DFT results

Compound & Symmetry & System & Method & Result \\
\hline
lanthanum titanium oxide (La4Ti3O12) & R-3 & Mn incorporated on the Ti sublattice (MnTi) (site 2 of 2), 1 out of 6 & PBEsol & total spin moment ms of the cell 3 μ_B \\
Sn3HfS6Se2 & C2/m & P incorporated on the S sublattice (PS) (next to 3 Sn), 1 out of 12 & N12 & total spin moment ms of the cell 1 μ_B; maximum spin magnetic moment on a single atom 0.244 μ_B \\